DFT results

1. MgMo9Zn7Al18Ge in P1, (42-1) surface: r2SCAN meta-GGA surface energy 1.73 J/m²
2. Ca2DyTaO6 (110) in P21/c: r2SCAN meta-GGA surface energy 1.30 J/m²